crystal  space group  system  functional  result
InGa7P8  Amm2  neutral Ga vacancy (site 3 of 4), 32-atom cell  MS1  calculated largest eigenvalue gap in the neighborhood of the Fermi level 1.610 eV; calculated electronic gap between occupied and empty levels 0.000 eV
Ag3Sn  I4/mmm  (100) surface, 8.4 Å film  GGA-PBEsol  work function φ 4.43 eV